DFT results

At the r2SCAN level, a neutral Zn monovacancy (site 1 of 5) in rhombohedral Zn₅HgCdTe₇ (R3m) (relative to the pure elements, supercell of 42 atoms) shows a formation energy of 2.6 eV.

At the rev-vdW-DF2 level, the (010) surface plane of orthorhombic HgTl₂Se₂ (Pbam) (t_film = 22.8 Å) shows an electron affinity χ of 4.4 eV.

At the r2SCAN level, monoclinic NiV₂Si₂ (C2/m) shows a V/N of 13 Å3/atom.

At the r2SCAN level, the (100) surface of Ni5Ga2Si (I4/mmm) (9.1 Å film) shows an average nearest-neighbor distance of 2.395 Å, a vertical distance between the film's topmost and bottommost nuclei of 7.898 Å and a minimum atomic pair distance r_min of 2.363 Å.

At the HSE06 level, tetragonal In₄Rh₆NbTi (I4/mmm) shows a longitudinal acoustic velocity (polycrystalline average) of 5.027 km s⁻¹, an isotropic aggregate VS of 2.492 km s⁻¹ and a Debye temperature (elastic) of 329.1 K.

According to PBEsol, the (110) surface plane of tetragonal Cd₂SSe (I4₁/amd) (t_film = 7.8 Å) (remark: doubtful: the gap is so narrow that the bands may be crossed or inverted) has a calculated direct gap Eg,dir of 0.122 eV.

According to HSE06, monoclinic VMnB₆ (Cm) has a calculated Eg of 0.0 eV.

According to r2SCAN+D3(BJ)-ATM, BaMg2PtAu (I4mm) has a DOS within ~0.4 eV of EF of 0.391 states/eV per atom.

At the r2SCAN level, the (010) surface plane of orthorhombic Cu₅Pd₆V (Cmmm) (t_film = 5.8 Å) shows a DOS within ~0.2 eV of EF of 0.520 states/eV per atom.

According to MACE-MPA-0 (machine-learned potential), AlVO4 (Cmcm) has a shear modulus (VRH average) of 62.01 GPa, a Young's modulus (Voigt–Reuss–Hill average) of 155.4 GPa, a highest Gamma-point phonon wavenumber of the calculated cell of 928.4 cm-1, a ν_VRH of 0.253, a longitudinal acoustic velocity (polycrystalline average) of 7.380 km s⁻¹ and an isotropic aggregate VS of 4.243 km s⁻¹.

According to PET-OMat-S (machine-learned potential), substitutional Ag on the Pd site (next to 4 Pd and 8 Pt) in monoclinic Pd₃Pt₄Ir (C2/m) (substitution level 1/12) has a substitution energy E_sub of 0.2 eV.

At the PBEsol level, substitutional Sb on the Ge site (site 2 of 2) in trigonal Sn₂GeSi₅ (P3m1) (substitution level 1/6) (remark: doubtful) shows a net spin magnetization integrated over the cell of 0.385 Bohr magnetons and a maximum local spin moment of 0.014 Bohr magnetons.

According to LDA, the (101̄0) surface plane of hexagonal WNiP₂ (P6₃/mmc) (t_film = 14.4 Å) (remark: doubtful: it includes the strain energy of another functional's geometry) has a γ_surf of 2.2 J m-2.

According to r2SCAN, substitutional Mn on the Cu site in tetragonal SnCuCa (P4/nmm) (substitution level 1/8) has a substitution energy E_sub of 0.0 eV.

At the HSE06 level, the (100) surface of SiGe (Pnnm) (11.1 Å film, hydrogen-capped) (remark: doubtful: the cell's symmetry or starting geometry may have kept it from a lower structure) shows a γ (relative to bulk and molecular H₂) of 0.506 J m-2.

At the SOGGA level, monoclinic V₃SrO₈ (C2/m) (remark: doubtful: it includes the strain energy of another functional's geometry) shows a formation enthalpy of -2.5 eV per atom.

According to HSE06, neutral antisite Pt on the Mo sublattice (site 1 of 4) in monoclinic AgPt₂Mo₉ (P2/m) (supercell of 24 atoms) has a DOS within ~0.4 eV of EF of 0.587 states/eV per atom.

At the MACE-MPA-0 (machine-learned potential) level, tetragonal Co₅Rh₄ (I4/mmm) (remark: without LO-TO splitting) shows a highest Γ-point phonon frequency of 226 cm-1.

At the r2SCAN+SOC level, orthorhombic In₃RhIr₂TiZr₂ (Amm2) shows a calculated Eg of 0.0 eV.

According to HSE06, Ba2MgO3 (C2/c) has a calculated direct gap Eg,dir of 5.112 eV.

At the PBEsol level, tetragonal Al₅Mn₂Sc (I4/mmm) shows an isotropic aggregate VS of 4.644 km s⁻¹ and a Debye temperature (elastic) of 620.6 K.

At the r2SCAN level, substitutional Ge on the Sb site in cubic Mn₂TiSb (Fm3̄m) (substitution level 1/8) (remark: doubtful) shows a DOS within ~0.4 eV of EF of 0.628 states/eV per atom, a degree of spin polarisation around EF of -30.97 %, a net spin magnetization integrated over the cell of 36.34 Bohr magnetons and a maximum local spin moment of 2.904 Bohr magnetons.

According to HSE06, the (11-20) surface of Sr2YSbO6 (R-3) (5.9 Å film) has an average nearest-neighbor distance of 2.053 Å, a vertical distance between the film's topmost and bottommost nuclei of 4.971 Å and a minimum atomic pair distance r_min of 1.895 Å.

At the r2SCAN+SOC level, tetragonal ZnLa₂N₂ (I4/mmm) shows a DOS within ~0.4 eV of EF of 0.326 states/eV per atom.

According to HSE03, substitutional Ag on the Cd site in a sheet of cadmium(II) iodide (CdI₂) (substitution level 1/12) has an electron affinity χ of 6.3 eV.

At the HSE06 level, the (010) surface plane of orthorhombic Ga₂Zn₂Au₇ (Imm2) (t_film = 18.5 Å) shows a calculated Eg of 0.0 eV.

According to PET-OMat-S+D3(BJ) (machine-learned potential), Al substituting for Sn in Hf2SnSSe5 (P3m1) (1 in 4) has a substitution energy E_sub of -0.6 eV.

At the HSE06 level, the (010) surface plane of monoclinic YLaO₄ (Cm) (t_film = 5.9 Å) shows a calculated Eg of 3.6 eV.

At the PET-OMat-S (machine-learned potential) level, CoCuAl12 (Cmmm) shows a compression modulus of 88 GPa.

At the rVV10 level, the neutral Mn self-interstitial in monoclinic SnMn₂S₆ (C2/m) (supercell of 27 atoms) shows a net spin magnetization integrated over the cell of 21 Bohr magnetons and a maximum local spin moment of 3.948 Bohr magnetons.

At the HSE06 level, substitutional Pb on the Mo site in powellite (calcium molybdenum oxide) (substitution level 1/8) (remark: doubtful: it includes the strain energy of another functional's geometry) shows a substitution energy E_sub of 10.5 eV.

According to PBEsol, the (010) surface plane of orthorhombic Mo₂WTa₂ (Fmm2) (t_film = 4.6 Å) has a γ_surf of 3.0 J m-2.